First-principles data

| crystal | symmetry | system | functional | remark | result |
|---|---|---|---|---|---|
| Y2Pd5Si2 | P4/mmm | V_Y^0 defect (12-fold site), 36-site supercell, all Δμ = 0 relative to the elemental phases | DFT-r2SCAN | doubtful | formation energy 4.36 eV |
| CaMgSc2Zn4 | R-3m | - | DFT-PBEsol | without LO-TO splitting | highest zone-center phonon 237 cm⁻¹ |
| Ge4C | R-3m | (11-20) surface, 7.4 Å film | DFT-HSE06 | doubtful: it includes the strain energy of another functional's geometry | surface energy 0.80 J/m² |
| ordered MgSe0.5S0.5 | P4/mmm | - | DFT-r2SCAN | doubtful: it includes the strain energy of another functional's geometry | energy of mixing from MgSe and MgS in the Fm-3m structure 21.74 meV/atom |